First-principles data

cubic boron monoarsenide by HSE06 → calculated band gap 1.8 eV [experiment: band gap 1.81 eV (cubic)]
Cd₂Sr₃As₂Se₂ (#166) by r2SCANh → calculated band gap 1.7 eV
Zr₉PdMg₂₀O₄₀ (#12) by PBE0 → calculated band gap 4.5 eV
ScBi₂O₄I (#123) by r2SCAN+rVV10 → calculated band gap 2.0 eV